DFT results

Task: estimate the binary-encounter-Bethe (BEB) theory on Hartree-Fock orbitals with an ωB97M-V threshold result for gaseous Se(OEt)2 (name: diethoxoselenium) (remark: not checked against measurements).
Answer: electron-impact ionization rate coefficient (Maxwellian electrons, kT = 2 eV) 4.7e-16 m³/s, electron-impact ionization rate coefficient (Maxwellian electrons, kT = 3 eV) 3.3e-15 m³/s, electron-impact ionization rate coefficient (Maxwellian electrons, kT = 5 eV) 2.1e-14 m³/s and electron-impact ionization rate coefficient (Maxwellian electrons, kT = 10 eV) 1.1e-13 m³/s

Q: What does rev-vdW-DF2//r2SCAN+rVV10 give for the reaction Al* + WF6(g) → [1 W in Al's place, with 3 F adsorbed]* + AlF3(g) at a top Al atom (originally bonded to 3 O) on Al$_{2}$O$_{3}$(0001) (α phase, bare surface) (1.37 nm² cell) (remark: not checked against measurements; the new atom lies far from the old one's site)?
A: The reaction energy of the conversion is -3.75 eV.

Q: What does PBEsol give for C$_{\mathrm{Hf}}$ in monoclinic HfO$_{2}$ (charge -4, C relaxed off the site, like an interstitial beside a vacancy)?
A: The distance from C to Hf (the 2nd nearest Hf among the neighbors of C and of its starting site) is 2.23 Å, the stretching force constant between C and Hf (the 2nd nearest Hf among the neighbors of C and of its starting site) is 8.6 eV/Å², the distance from C to O (the 3rd nearest O among the neighbors of C and of its starting site) is 2.92 Å, the stretching force constant between C and O (the 3rd nearest O among the neighbors of C and of its starting site) is 1.7 eV/Å², the distance from C to O (the 4th nearest O among the neighbors of C and of its starting site) is 3.16 Å and the stretching force constant between C and O (the 4th nearest O among the neighbors of C and of its starting site) is -0.6 eV/Å².

Task: estimate the r2SCAN + defect scattering theory result for NiSi [Pnma] (remark: not checked against measurements; this defect holds the excess only below a site fraction of about 1e-02 at 400 °C).
Answer: residual resistivity per at.% of excess Si (dilute limit, with Ni vacancy as the compensating defect) 22.4 μΩ cm

Q: What does r2SCAN give for cleavage along a (111) plane doped with Pt at Cu sites in Cu [#225] (4.52 Pt per nm² or 1 per 4 primitive cells of the plane, neutral cell, cut between atomic planes 2.06 Å apart) (remark: this method missed its lab check)?
A: The change in the relaxed work of separation per Pt atom (its segregation energy from the crystal to the new surface, negative if it embrittles) is -0.11 eV and the relative change in the relaxed work of separation (from the pure crystal's) is -2.6 %.

Q: What does HSE06 on r2SCAN geometries give for the 108 O atoms in a-InGaO (In:Ga = 1:5) (defect-free, quenched sample 2) (remark: such values missed their lab check; a learned potential made the glass)?
A: The mean size of the quadrupole coupling C_Q of ¹⁷O (over all) is 5.00 MHz, the mean size of the quadrupole coupling C_Q of ¹⁷O (over the 91 bonded to 3 metals) is 5.39 MHz and the mean size of the quadrupole coupling C_Q of ¹⁷O (over the 17 bonded to 4 metals) is 2.90 MHz.

Task: estimate the DD-r2SCAN result for Fe$_{\mathrm{Si}}$ in β-Si$_{3}$N$_{4}$ [#176] (net spin 5 μB at charge -1 and 4 μB at charge -2) (remark: such values missed their lab check).
Answer: relaxation energy (charge -1, from the geometry of charge -2) 0.65 eV, Huang Rhys factor (charge -1, from the geometry of charge -2) 6.9, effective phonon energy (charge -1, along the -1/-2 configuration coordinate) 84 meV, relaxation energy (charge -2, from the geometry of charge -1) 0.63 eV, Huang Rhys factor (charge -2, from the geometry of charge -1) 6.9 and effective phonon energy (charge -2, along the -1/-2 configuration coordinate) 80 meV

Q: What does rev-vdW-DF2 give for the CHC adlayer on the Si-terminated TiSi(210) surface (b < c < a) (0.97 nm² cell) (remark: not checked against measurements)?
A: The mean formation energy per adsorbate (1.0 per nm², against CH4(g) and H2(g)) is 2.77 eV, the mean formation energy per adsorbate (2.1 per nm², against CH4(g) and H2(g)) is 2.77 eV, the mean formation energy per adsorbate (3.1 per nm², against CH4(g) and H2(g)) is 2.76 eV and the mean formation energy per adsorbate (4.1 per nm², against CH4(g) and H2(g)) is 2.77 eV.

Q: What does r2SCAN molecular dynamics give for one impact of a neutral 15 eV Ar atom on Si(100)-(2×1), with one Br on each dimer atom (incident along the normal, aimed at a point 0.1 Å from the middle of the widest gap between the top atoms, on a line that passes 1.90 Å from Si 1.2 Å below the top and 0.15 Å from Si 2.5 Å below the top, slab at 0 K, depths below the host's highest atom, negative above it) (remark: the total energy wasn't well conserved; one trajectory, not a mean)?
A: The kinetic energy of the slab (at 661.5 fs) is 4.15 eV.

Q: What does RPBE//rev-vdW-DF2 give for Zn(C2H5) adsorbed on Co(0001) (remark: the same calculation in rev-vdW-DF2 missed its lab check)?
A: The formation energy (against Zn(s), CH4(g) and H2(g)) is 1.13 eV.

Task: estimate the DD-r2SCAN result for Mo$_{\mathrm{Ga}}$ in β-Ga$_{2}$O$_{3}$ [#12] (in its lowest form at each charge) (remark: not checked against measurements).
Answer: lowest principal value of the elastic dipole (positive if it expands the crystal) (charge +3, Fermi level at the valence band top) 7.2 eV, middle principal value of the elastic dipole (positive if it expands the crystal) (charge +3, Fermi level at the valence band top) 11.0 eV and highest principal value of the elastic dipole (positive if it expands the crystal) (charge +3, Fermi level at the valence band top) 11.6 eV

Q: What does HSE06 give for wurtzite ZnO with Li on 4.17% of the cation sites and Sc on 4.17% of the cation sites (stress-free, one quasi-random Zn44Li2Sc2O48 cell) (remark: not checked against measurements)?
A: The electromechanical coupling kt² is 8.5 %.

Q: What does LDA give for wurtzite GaN with Y on 16.7% of the cation sites (stress-free, one quasi-random Ga40Y8N48 cell) (remark: not checked against measurements)?
A: The electromechanical coupling kt² is 5.9 %.

Task: estimate the r2SCAN on r2SCAN+rVV10 geometries result for intact adsorbed SiHCl3 on bare RuAl(110) (coverage 1.00 per nm²) (remark: at best metastable, as a reacted form is lower).
Answer: work function with the adsorbate 4.17 eV

Task: estimate the r2SCAN result for an In atom (bonded to 5 O; 2.43 Å from the defect) at interstitial H (charge +1; as a hydroxyl; nearest metals In at 2.4 Å, In at 2.5 Å, Ga at 2.6 Å, In at 2.8 Å and In at 3.0 Å) in amorphous oxide with a metal composition of In:Ga:Zn = 2:1:1 (remark: such values missed their lab check, which had only other elements; a learned potential made the glass).
Answer: quadrupole coupling C_Q of ¹¹⁵In 230 MHz and field-gradient asymmetry η 0.50

Q: What does LDA on r2SCAN geometries give for the (111) intrinsic stacking fault in C1 Si1 [#216] (under 3% tensile strain along the plane's normal, counting the work against that constant stress)?
A: The step in an electron's potential energy across the fault (going towards the cation face) is 0.180 eV.

Task: estimate the HSE06 result for an O vacancy with added S near the interface of amorphous Al2O3 on amorphous In3GaZn2O8 (0.4 Å into the amorphous Al2O3 from interface 1) (remark: one site in one model).
Answer: net spin moment (charge state +3) 1 μB, length of the S atom's shortest bond, to O (charge state +3) 1.59 Å, intrinsic atomic orbital (IAO) charge of the S atom (charge state +3) 0.54 e and largest Hirshfeld spin of one atom, on S (charge state +3) 0.56 μB

Task: estimate the r2SCAN+rVV10//PBE0-D3(BJ) result for the gas-phase reaction Al(EtCp)(CH3)2 → AlH(CH3)2 + cyclo[C(CHCH3)CHCHCHCH] (remark: the same calculation in ωB97M-V missed its lab check).
Answer: reaction enthalpy at 298 K 183.0 kJ/mol

Task: estimate the r2SCAN result for amorphous Al$_{2}$O$_{3}$ with one added Pb atom (charge 0, mean over cells' lowest sites) (remark: not checked against measurements; a learned potential made the glass; charge or spin leaves the guest in some cells).
Answer: solution energy (against bulk Pb) 3.25 eV and solution energy (against a free Pb atom) 0.43 eV

Q: What does HISS give for a dangling bond on a Ge atom back-bonded to two Ge and one Si, near the interface between SiO$_{2}$ and unstrained Si$_{0.25}$Ge$_{0.75}$(001) (0.5 Å into the Si0.25Ge0.75 from interface 2, total charge +1, reaction: Ge-H + H on an anion → bare Ge + H2) (remark: one path at one site in one model; the same calculation in HSE06 missed its lab check)?
A: The energy of the initial state relative to the neutral dangling bond alone, H2 in the gas and a hole at the valence edge of Si0.25Ge0.75 is -0.05 eV, the energy of the transition state relative to the neutral dangling bond alone, H2 in the gas and a hole at the valence edge of Si0.25Ge0.75 is 0.48 eV and the energy of the final state relative to the neutral dangling bond alone, H2 in the gas and a hole at the valence edge of Si0.25Ge0.75 is 0.25 eV.

Q: What does r2SCAN-D4//ωB97X-D3(BJ) give for dissociative electron attachment to gas-phase SiCl(NCO) forming NCO⁻ and SiCl (remark: not checked against measurements)?
A: The thermochemical threshold energy at 0 K is 1.27 eV.

Q: What does RPBE//rev-vdW-DF2 give for the reaction AlH$_{2}$* + CoCl$_{2}$* → AlH$_{2}$Cl* + CoCl* on the Al/Co-terminated CoAl(110) surface (remark: this method puts whole depositions too far uphill; the program warned about an electronic state)?
A: The reaction energy (each species adsorbed separately) is -1.56 eV.

Q: What does harmonic transition-state theory on r2SCAN+rVV10//rev-vdW-DF2 give for the reaction Ru(CH2CHCH2)* → Ru(CH2CCH2)* + H* on Ru(0001) (remark: the same calculation in rev-vdW-DF2 missed its lab check on barriers)?
A: The log10 of the forward rate constant in s⁻¹ (200 °C) is 8.5, the log10 of the forward rate constant in s⁻¹ (300 °C) is 9.1, the log10 of the forward rate constant in s⁻¹ (400 °C) is 9.6 and the log10 of the backward rate constant in s⁻¹ (300 °C, per site at unit coverages) is 6.7.

Q: What does LAK ΔSCF on r2SCAN geometries give for a hydroxyl's O at interstitial H (charge -1; with two electrons trapped on metals) in InGaZnO$_{4}$ (amorphous, low density, 4.75 g/cm³) (remark: a learned potential made the glass; some sites may ionize in a larger cell; some sites include a lasting rearrangement of the glass; most sites are probably less stable than at charge +1)?
A: The scatter (1σ) of the core-level O 1s binding-energy shift (over 32 sites) is 0.52 eV.

Q: What does RPBE//rev-vdW-DF2 give for Mo(cyclo[CCHCHCHCHCH]) adsorbed on Si-terminated Mo3Si(110) (remark: the same calculation in rev-vdW-DF2 missed its lab check)?
A: The formation energy (against Mo(s), CH4(g) and H2(g)) is 7.54 eV.

Task: estimate the PBE0-D3(BJ) on r2SCAN+rVV10 geometries result for one Xe atom in organosilicate glass (SiCOH) with CH2 as a quarter of its bridges (modelled as Si32C16O48H32) (at one cell's bottleneck, in a ring of 10 Si, 3 C and 7 O atoms, centred 1.27 Å from the nearest atom of the undisturbed glass, closest contact Xe to H 2.57 Å) (remark: not checked against measurements; the glass is a bond-switching model).
Answer: barrier to permeation (highest point of the easiest path through the glass, relative to the free gas) 1.83 eV and barrier to diffusion (highest point of the easiest path through the glass, relative to the lowest site) 2.25 eV

Task: estimate the r2SCAN-D4/SMD//B3LYP-D4 result for H$_{3}$O⁺-mediated Si–N hydrolysis in the SiN_x cluster model Si(NH$_{2}$)$_{2}$(OH)-NHSiH$_{3}$ in aqueous acid (no further explicit waters, etchant at 1 mol/L, associative path) (remark: this method missed its lab check; with so few waters the separated reactants lie too high, so the etchant seems too reactive).
Answer: Gibbs energy of the reactant complex relative to the separated reactants (25 °C) -91.2 kJ/mol, Gibbs energy of the first transition state relative to the separated reactants (Si-O forms and H transfer, 25 °C) -27.7 kJ/mol, Gibbs energy of the first intermediate relative to the separated reactants (adduct, 25 °C) -142.5 kJ/mol, Gibbs energy of the second transition state relative to the separated reactants (H transfer, 25 °C) -29.9 kJ/mol, Gibbs energy of the second intermediate relative to the separated reactants (adduct, 25 °C) -118.8 kJ/mol and Gibbs energy of the third transition state relative to the separated reactants (Si-N breaks, 25 °C) -99.2 kJ/mol

Q: What does HSE06 (partly with r2SCAN force constants) + T-matrix and Boltzmann transport give for P$_{\mathrm{B}}$ in zincblende BAs (charge +1, 1 unpaired electron, no free-carrier scattering, 1e20 defects/cm³, 300 K, relaxation-time approximation) (remark: the same calculation in r2SCAN missed its lab check on dopants that give free carriers; leaves out scattering by the defect's spin or reorientation; rough, as its electronic state depends on the k-points)?
A: The phonon frequency (below which 50% of the heat is carried) is 4.9 THz and the phonon mean free path (below which 50% of the heat is carried) is 150 nm.

Q: What does RPBE on rescaled r2SCAN geometries give for Ar bound to the Al vacancy in Al1 Ni1 [#221] (Ar next to 8 Ni and 6 Al, including the vacancy's formation, Ar taken from Ar gas, removed Al referred to the pure element) (remark: not checked against measurements)?
A: The solution energy (without zero-point energy) is 8.16 eV and the solution energy (with zero-point energy from r2SCAN) is 8.19 eV.

Task: estimate the HSE06-D3(BJ)//r2SCAN+rVV10 result for MoO2Cl2 adsorbed on a full inhibitor layer of butyl(dimethylamino)dimethylsilane (bound by SiMe2(nBu)(NMe2) + H* → SiC6H15* + C2H7N; 2.1 per nm²), less one molecule per cell, on a-SiO$_{2}$ (4.1 OH/nm²) (1.45 nm² cell) (remark: not checked against measurements; one patch of a glass that a learned potential made; the slab has a lower form).
Answer: molecular adsorption energy (negative if bound) -0.79 eV

Q: What does ωB97M-V//ωB97X-D3(BJ) give for the unimolecular decomposition of the free WF$_{4}$(NH$_{2}$) cation to F + WF$_{3}$(NH$_{2}$)⁺ (remark: not checked against measurements)?
A: The dissociation energy at 0 K is 4.48 eV.

Q: What does DD-RSH-CAM give for Ge$_{\mathrm{Te}}$ in sphalerite ZnTe?
A: The distance from the Ge atom to its nearest neighbour, Zn (charge +1) is 2.46 Å, the displacement of the Ge atom from the lattice site (charge +1) is 0.53 Å, the distance from the Ge atom to its nearest neighbour, Zn (charge 0) is 2.42 Å, the displacement of the Ge atom from the lattice site (charge 0) is 0.29 Å, the distance from the Ge atom to its nearest neighbour, Zn (charge -1) is 2.39 Å and the displacement of the Ge atom from the lattice site (charge -1) is 0.11 Å.